reaction cyclo[CH(SiI3)CHCHCHCH]* → (Cp)* + SiI3* on Co/Si-terminated CoSi(100) by r²SCAN+rVV10//rev-vdW-DF2 (remark: not checked against measurements; the slab's lower magnetic state isn't used) => reaction energy (each species adsorbed separately) -1.37 eV
the gas-phase dissociative electron attachment e⁻ + TaF3Cl → TaF3 + Cl⁻ by CCSD(T)//ωB97X-D3(BJ) (remark: not checked against measurements) => thermochemical threshold energy at 0 K 0.49 eV
Ru(0001) (clean surface), tricarbonyl(1,3-cyclohexadiene)ruthenium adsorbed on a full inhibitor layer of butylphosphonic acid (bound by BuPO3H2 → PC4H10O3* + ½ H2; 5.7 per nm²), less one molecule per cell,, supercell area of 1.57 nm² by rev-vdW-DF2//r²SCAN+rVV10 (remark: not checked against measurements; the reference layer relaxed to a lower form) => molecular adsorption energy (negative if bound) -0.43 eV
CH3CCC/CoSi2(110) with mixed Co/Si termination by optB88-vdW//rev-vdW-DF2 (remark: the same calculation in rev-vdW-DF2 missed its lab check) => formation energy (against CH4(g) and H2(g)) 4.87 eV
4H-SiC(0001) with a single hydrogen atom chemisorbed on each first-layer Si atom, etch step (*C)3SiH + HCl(g) → (*C)3SiCl + H2(g) (HCl replacing H), in-plane cell area of 0.98 nm² by HSE06-D3(BJ)//r²SCAN+rVV10 with a CCSD(T) cluster correction (remark: r2SCAN+rVV10 missed its lab check on barriers; on the hexagonally stacked one of this polytype's two terraces) => activation barrier (from the adsorbed state) 1.97 eV, transition-state energy (relative to the separated reactants) 1.84 eV, reverse barrier (from the adsorbed products) 2.84 eV, overall barrier (largest rise from any state to a later one, desorption included) 1.97 eV
rutile-structured TiO2 with 2 aluminum substituted for titanium and 1 missing oxygen atom per 16 formula units, lowest-energy arrangement considered, (101) film with in-plane lattice parameters fixed to those of SnO2, SG P1 by r²SCAN+rVV10 (remark: not checked against measurements; the rutile cell can't hold a distortion that may lower it; for one orientation of the dopants) => effective coordination number of Ti 5.1, largest displacement of Ti from its ideal site 0.45 Å, largest displacement of O from its ideal site 0.17 Å
Si-I, Se_{Si}–O_{i} pair, charge +2, Cs symmetry, local vibrational mode: the highest of 2, an asymmetric Si-O-Si stretch by RPBE at r²SCAN's lattice => harmonic wavenumber (64-site cell, one k-point) 1086 cm-1
W(110) (clean surface), reaction HfCp(NMe2)3 → C11H22HfN3* + H* (by C-H scission; HfCp(NMe2)3 = (cyclopentadienyl)tris(dimethylamido)hafnium) at a full inhibitor layer of 1,2,4-triazole (bound by triazole → C2H3N3*; 2.7 per nm²), supercell area of 1.48 nm² by r²SCAN+rVV10 (remark: not checked against measurements; a product has no bond to the surface, and might desorb) => reaction energy (from the separated reactants to the adsorbed products) -0.52 eV
low quartz (SiO2), F_{O}–Mg_{Si} pair, charge -1, atom: F with 1 Si at 1.61 Å and 1 Mg at 2.04 Å, part of the defect by r²SCAN => Bader charge of F (ground state) -0.86 e
gas-phase DEA reaction PtCl(CO) + e⁻ → Pt(CO) + Cl⁻ by r²SCAN-D4//ωB97X-D3(BJ) (remark: not checked against measurements; includes a large, rough spin-orbit shift) => thermochemical threshold energy at 0 K -0.40 eV
the gas-phase dissociative ionization e⁻ + ZnEt2(NCMe) → ZnEt(NCMe)⁺ + C2H5 + 2 e⁻, NCMe: acetonitrile by ωB97M-V//ωB97X-D3(BJ) (remark: not checked against measurements) => thermochemical threshold energy at 0 K 7.62 eV
amorphous multicomponent oxide with In, Ga and Zn cations in a mole ratio of 4:2:3, O atom (bonded to 1 In, 1 Ga and 1 Zn; 3.12 Å from the defect) at an O vacancy holding one H (charge +1; as H on metal; the missing O was bonded to 3 In and 1 Zn; nearest metals In at 2.1 Å, In at 2.3 Å, Zn at 2.3 Å, In at 2.4 Å and Zn at 3.2 Å) by HSE06 on r²SCAN geometries (remark: such values missed their lab check; a learned potential made the glass) => quadrupole coupling C_Q of ¹⁷O 5.66 MHz
non-crystalline Si3N4 with 4.3 surface NH2 and 4.3 surface NH per square nanometer, reaction [C5H7O2]* + HfI4 → I* + [C5H7O2]HfI3 at a full inhibitor layer of acetylacetone (enol) (bound by Hacac + NH2* → C5H7O2* + NH3; 3.4 per nm²), less one molecule per cell,, 10 Pa gas pressure, 1.16 nm² cell by transition-state theory on r²SCAN+rVV10 (remark: not checked against measurements; its edge-sharing tetrahedra may be unusually reactive; one patch of a glass that a learned potential made; the slab has a lower form; with estimated vibrations) => log10 of the net rate per site in s⁻¹, ignoring competing reactions (150 °C) -12.7, log10 of the net rate per site in s⁻¹, ignoring competing reactions (250 °C) -7.8, log10 of the net rate per site in s⁻¹, ignoring competing reactions (350 °C) -5.7
unsupported 8-cation-layer HfO2 (001) slab cleaved from the monoclinic P21/c phase, relaxed in-plane lattice parameters, as-cut surface areas, clean surfaces by LDA on r²SCAN+rVV10 geometries (remark: not checked against measurements) => surface energy (mean of both faces) 1.8 J/m2, energy relative to the bulk monoclinic (P21/c) phase 373.8 meV per cation, magnitude of the difference between its faces' vacuum levels 0.00 eV
8-cation-layer CeO2(110) slab (fluorite, Fm-3m) in vacuum, H2O adsorbed on both faces, 4 per 42 Å² on each by r²SCAN+rVV10 (remark: not checked against measurements) => change from the bulk in the spacing between cation layers 1 and 2 (counted from the surface, mean of both faces) 2.3 %, change from the bulk in the spacing between cation layers 2 and 3 (counted from the surface, mean of both faces) -1.2 %, change from the bulk in the spacing between cation layers 3 and 4 (counted from the surface, mean of both faces) 1.0 %, change from the bulk in the spacing between cation layers 4 and 5 (counted from the surface, mean of both faces) -0.6 %
SiHMe3 adsorbed on Ge(100)-(2×1), with one H on each dimer atom, intact molecule, surface coverage 0.78 nm^-2 by RPBE-D3//r²SCAN+rVV10 (remark: not checked against measurements) => adsorption energy (negative if bound) -0.32 eV